With r²SCAN-D4/SMD//B3LYP-D4, we obtain for the aqueous reaction in which F⁻ breaks the Ge-Ge bond of the Ge model cluster Ge(OH)₃-GeH₃ (extra explicit waters: 3, etchant: 1 M, mechanism: associative) (remark: this method missed its lab check; ωB97M-V's barriers for Ge and SiGe are far above those from measured etch rates) a Δ‡G at 25 °C (greatest increase from the reactants or any preceding local minimum) of 116.5 kJ mol⁻¹ and a log10(k_Eyring/s⁻¹) per bond at 25 °C with 1 mol/L etchant of -7.6.
With PBE0-D3(BJ)/SMD//B3LYP-D4, we obtain for the aqueous cleavage of the Ge-Te bond of GeH2(OH)-TeGeH3 (a cluster model of GeTe) by acid hydrolysis with H3O⁺ (3 further explicit waters, etchant at 1 mol/L, a second alternative to the lowest path found, direct path with no adduct) (remark: this method missed its lab check; the vibrations don't confirm a saddle; probably too high, as the hydronium must stay beside the bond) a Δ‡G at 25 °C (greatest increase from the reactants or any preceding local minimum) of 104.6 kJ mol⁻¹.
With r²SCAN-D4/SMD//B3LYP-D4, we obtain for neutral aqueous hydrolysis of Si(OH)₃–OSi(OH)₃ (a cluster mimicking SiO₂) at the Si–O bond (+3 explicit H2O, pure H2O, associative, not the lowest path found) (remark: this method missed its lab check) a Δ‡G at 25 °C (greatest increase from the reactants or any preceding local minimum) of 75.2 kJ mol⁻¹.
Calculations on the aqueous cleavage of the Si-Si bond of Si(OH)3-SiH3 (a cluster model of silicon) by water (2 further explicit waters, in pure water, associative path) with PBE0-D3(BJ)/SMD//B3LYP-D4 (remark: this method missed its lab check) yield a Δ‡G at 25 °C (greatest increase from the reactants or any preceding local minimum) of 94.1 kJ mol⁻¹ and a log10 of the Eyring rate constant per bond (s⁻¹) in pure water at 25 °C of -3.7.
Calculations on Ge–O bond cleavage in Ge(OH)₂F-OSiH₃, a cluster model of oxidized SiGe, via acidic hydrolysis with H₃O⁺ in aqueous solution (extra explicit waters: 3, etchant: 1 M, mechanism: associative) with r²SCAN-D4/SMD//B3LYP-D4 (remark: this method missed its lab check; probably too high, as the hydronium must stay beside the bond) yield a Δ‡G at 25 °C (greatest increase from the reactants or any preceding local minimum) of 47.7 kJ mol⁻¹ and a log10(k_Eyring/s⁻¹) per bond at 25 °C with 1 mol/L etchant of 4.4.
With ωB97M-V/SMD//B3LYP-D4, we obtain for H₃PO₄-assisted hydrolysis of the Si–N bond in the silicon nitride cluster model Si(NHSiH₃)₂F-NHSiH₃ in aqueous solution (extra explicit waters: 3, etchant: 1 M, mechanism: associative) (remark: this method missed its lab check; ωB97M-V's Si-N barriers are far below those from measured etch rates) a maximum Gibbs energy rise from the reactants or any on- or off-path minimum to a later transition state at 25 °C of 62.2 kJ mol⁻¹ and a log10(k_Eyring/s⁻¹) per bond at 25 °C with 1 mol/L etchant of 1.9.
With ωB97M-V/C-PCM//B3LYP-D4, we obtain for the cleavage of the Si–Si bond in the Si cluster model SiH₂(OH)-SiH₃ by aqueous HF₂⁻ (3 additional explicit water molecules, 1 M etchant, associative pathway, not the lowest path found) (remark: this method missed its lab check) a Δ‡G at 25 °C (greatest increase from the reactants or any preceding local minimum) of 62.7 kJ mol⁻¹.
Calculations on HF-induced Ge-Ge bond breaking in GeH₂(GeH₃)-GeH₃ (a germanium cluster model) in water (direct reaction in 1 M etchant without forming an adduct, 3 extra explicit solvent waters) with ωB97M-V/C-PCM//B3LYP-D4 (remark: this method missed its lab check; ωB97M-V's barriers for Ge and SiGe are far above those from measured etch rates) yield a Δ‡G at 25 °C (greatest increase from the reactants or any preceding local minimum) of 172.4 kJ mol⁻¹ and a log10(k_Eyring/s⁻¹) per bond at 25 °C with 1 mol/L etchant of -17.4.
Calculations on the hydrolysis of the Si–O bond of Si(OSiH₃)(CH₃)₂-OSiH₃ (a low-k organosilicate cluster model) in aqueous solution (microsolvated by 3 additional waters, in pure water, associative channel) with PBE0-D3(BJ)/SMD//B3LYP-D4 (remark: this method missed its lab check) yield a Δ‡G at 25 °C (greatest increase from the reactants or any preceding local minimum) of 127.3 kJ mol⁻¹ and a log10 of the Eyring rate constant per bond (s⁻¹) in pure water at 25 °C of -9.5.
With LC-ωPBE-D3(BJ)/SMD//B3LYP-D4, we obtain for the aqueous cleavage of the Si-O bond of Si(CH3)3-OSi(OH)3 (a cluster model of a silylated oxide or low-k film) by acid hydrolysis with H3O⁺ (3 further explicit waters, etchant at 1 mol/L, direct path with no adduct) (remark: this method missed its lab check; probably too high, as the hydronium must stay beside the bond) a Δ‡G at 25 °C (greatest increase from the reactants or any preceding local minimum) of 99.1 kJ mol⁻¹ and a log10(k_Eyring/s⁻¹) per bond at 25 °C with 1 mol/L etchant of -4.6.
With ωB97M-V/C-PCM//B3LYP-D4, we obtain for SiGe cluster model Si(GeH₃)(SiH₃)(OH)-H undergoing Si-H oxidation by H₂O₂ in water (3 additional explicit waters, etchant concentration 1 mol L⁻¹, via a stepwise oxidation mechanism, not the lowest route located) (remark: this method missed its lab check) a Δ‡G at 25 °C (greatest increase from the reactants or any preceding local minimum) of 135.1 kJ mol⁻¹.
Calculations on the aqueous cleavage of the Si-O bond of Si(OSiH3)2(SiH3)-OSiH3 (a cluster model of silicon's native oxide) by acid hydrolysis with H3O⁺ (3 additional explicit water molecules, 1 M etchant, direct pathway without an adduct, not the lowest path found) with PBE0-D3(BJ)/SMD//B3LYP-D4 (remark: this method missed its lab check; probably too high, as the hydronium must stay beside the bond) yield a Δ‡G at 25 °C (greatest increase from the reactants or any preceding local minimum) of 103.7 kJ mol⁻¹.
Calculations on the aqueous cleavage of the Si-O bond of Si(OSiH3)2(CH3)-OSiH3 (a cluster model of a low-k organosilicate) by H2O2 (keeping its O-O bond) (extra explicit waters: 3, etchant: 1 M, mechanism: associative) with ωB97M-V/C-PCM//B3LYP-D4 (remark: this method missed its lab check) yield a Δ‡G at 25 °C (greatest increase from the reactants or any preceding local minimum) of 116.2 kJ mol⁻¹ and a log10(k_Eyring/s⁻¹) per bond at 25 °C with 1 mol/L etchant of -7.6.
Calculations on H₂SO₄-mediated In–O bond scission in the In₂O₃ model cluster In(OH)₂(H₂O)-OIn(OH)₂(H₂O) in water (pathway with the new ligand coordinating to the metal first, 3 additional explicit waters, preformed etchant complex at 1 mol/L) with ωB97M-V/C-PCM//B3LYP-D4 (remark: this method missed its lab check; the metal has fewer neighbors than in many solids, so may react far more easily than its film; the metal may hold too few waters; ωB97M-V's barriers on metals are below measured ones; forms with a further bridge, which can be much lower, were left out) yield a Δ‡G at 25 °C (greatest increase from the reactants or any preceding local minimum) of 75.0 kJ mol⁻¹ and a log10 of the pseudo-first-order Eyring rate constant per bond in s⁻¹ at 25 °C and 1 mol/L preassociated etchant of -0.3.
With ωB97M-V/C-PCM//B3LYP-D4, we obtain for the cleavage of the Y–O bond by aqueous HF₂⁻ in the YCl₂(H₂O)-OY(OH)₂(H₂O) cluster model of Y₂O₃ (3 added explicit waters, c(etchant) = 1 mol/L, via initial addition of the new group to the metal) (remark: this method missed its lab check; the metal has fewer neighbors than in many solids, so may react far more easily than its film; the metal may hold too few waters; ωB97M-V's barriers on metals are below measured ones; forms with a further bridge, which can be much lower, were left out) a Δ‡G at 25 °C (greatest increase from the reactants or any preceding local minimum) of 68.6 kJ mol⁻¹ and a log10(k_Eyring/s⁻¹) per bond at 25 °C with 1 mol/L etchant of 0.8.
With PBE0-D3(BJ)/SMD//B3LYP-D4, we obtain for aqueous-phase oxidation by peroxyacetic acid of the Si-Si bond in silicon modeled as a Si(SiH₃)F₂-SiH₃ cluster (3 extra explicit H2O, [etchant] = 1 M, multistep oxidation pathway) (remark: this method missed its lab check) a Δ‡G at 25 °C (greatest increase from the reactants or any preceding local minimum) of 45.7 kJ mol⁻¹ and a log10(k_Eyring/s⁻¹) per bond at 25 °C with 1 mol/L etchant of 4.8.
With ωB97M-V/SMD//B3LYP-D4, we obtain for Si–N bond cleavage by H₃PO₄ together with H₃O⁺ in the silicon nitride cluster model Si(NHSiH₃)₂F-NHSiH₃ in aqueous solution (associative reaction path, 1 M etchant as a preformed complex, 3 added explicit waters) (remark: this method missed its lab check; ωB97M-V's Si-N barriers are far below those from measured etch rates) a Δ‡G at 25 °C (greatest increase from the reactants or any preceding local minimum) of 20.7 kJ mol⁻¹ and a log10 of the pseudo-first-order Eyring rate constant per bond in s⁻¹ at 25 °C and 1 mol/L preassociated etchant of 9.2.
Calculations on the aqueous cleavage of the Si-O bond of Si(CH3)3-OSiH3 (a cluster model of a low-k organosilicate) by water (helped by ethylenediamine) (3 further explicit waters, etchant at 1 mol/L, associative path) with r²SCAN-D4/SMD//B3LYP-D4 (remark: this method missed its lab check) yield a Δ‡G at 25 °C (greatest increase from the reactants or any preceding local minimum) of 85.3 kJ mol⁻¹ and a log10(k_Eyring/s⁻¹) per bond at 25 °C with 1 mol/L etchant of -2.2.
With ωB97M-V/SMD//B3LYP-D4, we obtain for the aqueous cleavage of the Si-O bond of SiF3-OSiH3 (a cluster model of SiO2) by NH3 (3 further explicit waters, etchant at 1 mol/L, an alternative to the lowest path found, associative path) (remark: this method missed its lab check; rough, as a constrained structure stands in for a saddle) a Δ‡G at 25 °C (greatest increase from the reactants or any preceding local minimum) of 78.7 kJ mol⁻¹.
Calculations on Ge(GeH₃)₂(SiH₃)-H + HF (Ge-H cleavage in water, SiGe cluster model) (direct reaction in 1 M etchant without forming an adduct, 3 extra explicit solvent waters) with ωB97M-V/SMD//B3LYP-D4 (remark: this method missed its lab check; ωB97M-V's barriers for Ge and SiGe are far above those from measured etch rates) yield a Δ‡G at 25 °C (greatest increase from the reactants or any preceding local minimum) of 147.4 kJ mol⁻¹, a log10(k_Eyring/s⁻¹) per bond at 25 °C with 1 mol/L etchant of -13.0 and a per-bond log_10(k_TST/L mol⁻¹ s⁻¹) at 25 °C in the dilute limit of -13.0.
Calculations on the aqueous cleavage of the In-O bond of In(OH)2(H2O)-OIn(OH)2(H2O) (a cluster model of In2O3) by F⁻ (3 further explicit waters, etchant at 1 mol/L, a path on which the metal first binds the new group) with ωB97M-V/SMD//B3LYP-D4 (remark: this method missed its lab check; the metal has fewer neighbors than in many solids, so may react far more easily than its film; the metal may hold too few waters; ωB97M-V's barriers on metals are below measured ones; forms with a further bridge, which can be much lower, were left out) yield a Δ‡G at 25 °C (greatest increase from the reactants or any preceding local minimum) of 31.0 kJ mol⁻¹ and a log10(k_Eyring/s⁻¹) per bond at 25 °C with 1 mol/L etchant of 7.4.
Calculations on the Si-N cleavage reaction in the SiN_x wet etch by aqueous HF (model cluster Si(NH₂)(OH)₂-NH₂) (extra explicit waters: 3, etchant: 1 M, mechanism: associative) with PBE0-D3(BJ)/SMD//B3LYP-D4 (remark: this method missed its lab check; ωB97M-V's Si-N barriers are far below those from measured etch rates) yield a Δ‡G at 25 °C (greatest increase from the reactants or any preceding local minimum) of 32.4 kJ mol⁻¹ and a log10(k_Eyring/s⁻¹) per bond at 25 °C with 1 mol/L etchant of 7.1.
With ωB97M-V/C-PCM//B3LYP-D4, we obtain for the breaking of the boron–oxygen bond of B(OH)₂–OSi(OH)₃, a molecular model of borosilicate glass, by solvent water (microsolvated by 3 additional waters, in pure water, associative channel) (remark: this method missed its lab check) a Δ‡G at 25 °C (greatest increase from the reactants or any preceding local minimum) of 59.0 kJ mol⁻¹ and a log10 of the Eyring rate constant per bond (s⁻¹) in pure water at 25 °C of 2.5.
Calculations on HCl-induced Si–H bond breaking in the silicon model cluster SiH(SiH₃)₂–H in water (direct reaction with 1 M pre-associated etchant without forming an adduct, 3 extra explicit solvent waters) with r²SCAN-D4/SMD//B3LYP-D4 (remark: this method missed its lab check) yield a Δ‡G at 25 °C (greatest increase from the reactants or any preceding local minimum) of 97.8 kJ mol⁻¹ and a log10 of the pseudo-first-order Eyring rate constant per bond in s⁻¹ at 25 °C and 1 mol/L preassociated etchant of -4.3.